First-principles data

crystal  space group  case  theory  remark  result
beta-Si3N4  -  substitutional carbon impurity at the silicon site complexed with a substitutional carbon impurity at the silicon site (C_Si–C_Si), net spin 1 μB at charge +1 and 0 μB at charge 0, in a metastable form at charge 0  r²SCAN  the pair isn't bound at some charges  mass-weighted lattice relaxation ΔQ between the +1 and 0 charge states 1.04 amu^½ Å; largest shift in atomic position between the relaxed +1 and 0 charge states 0.16 angstrom
Al7BN8  Cm  Fe on Al's site, an ordered alloy, on the 4b site with 4 N neighbours at a mean 1.90 Å  r²SCAN  -  Bader charge of the Fe atom in charge state +3 1.55 e; Bader charge of the Fe atom in charge state +1 1.52 e; Bader charge of the Fe atom in charge state 0 1.50 e; Bader charge of the Fe atom in charge state -1 1.15 e; Bader charge of the Fe atom in charge state -2 0.65 e
4H-SiC  P63mc, hexagonal  substitutional arsenic impurity at the silicon site complexed with a substitutional magnesium impurity at the silicon site (As_Si–Mg_Si), 4H polytype, charge 0, spin 1/2, on the quasi-cubic site of Si and the quasi-cubic site of Si, about C1 symmetry, nucleus: Si with 4 C at 1.87 to 1.89 Å, 1.87 Å from the atom with the most spin  DD-PBE0 on HSE06 geometries  -  integrated spin magnetization in the atom's Voronoi volume 0.007 electrons
amorphous Al2O3 layer between (001)-oriented TaN electrodes with an additional 4.8 oxygen atoms per square nanometre  -  Al atom (bonded to 5 O at 1.75 to 1.99 Å; bonded to the added O; 3.8 Å into the amorphous Al2O3 from the electrode's outer plane) at interstitial O (2.0 Å into the amorphous Al2O3 from the electrode's outer plane) in a stack  LAK ΔSCF on r²SCAN geometries  atoms' shifts narrowly missed their lab check; one small model of the interface; the stack has a lower, rebuilt form; includes a wider rearrangement of the stack; atoms move off their sites; the frozen core made Al's shifts 12% off in test molecules  Al 2p binding energy shift with respect to the same atom without the defect -0.75 eV